LDA run on AlBNSb in R3m, (11-20) surface, 10.2 Å film finished: theoretical energy band gap = 0.00 eV